DFT results

Task: estimate the DFT (PBEsol) result for orthorhombic Li2PbI4 [Imma].
Answer: formation enthalpy -1.1 eV per atom

Task: estimate the MACE-MPA-0 (machine-learned potential) result for tetragonal Sc2Pd9Ga [P4/mmm].
Answer: formation enthalpy -0.7 eV per atom

Task: estimate the revTPSS result for monoclinic Pb2Sn2MgCdTe6 [C2] (remark: doubtful: it includes the strain energy of another functional's geometry).
Answer: formation enthalpy -0.4 eV per atom

Task: estimate the DFT (r2SCAN) result for CsHgScCl6 [P312].
Answer: formation enthalpy -1.9 eV per atom

Task: estimate the DFT-LDA result for monoclinic Pb3Sn2HgS6 [C2/m] (remark: doubtful: it includes the strain energy of another functional's geometry).
Answer: formation enthalpy -0.5 eV per atom

Task: estimate the PET-OMAD-S (machine-learned potential) result for tetragonal Ag2ZnGeTe4 [I-42m].
Answer: formation enthalpy -0.1 eV per atom

Q: What does RPA@r²SCAN give for Ta2Ni2AlIn [P-4m2]?
A: The formation enthalpy is -0.2 eV per atom.

Q: What does hybrid DFT (HSE06) give for rhombohedral Pt2SSeTe2 [R3m] (remark: doubtful: it includes the strain energy of another functional's geometry)?
A: The formation enthalpy is -0.1 eV per atom.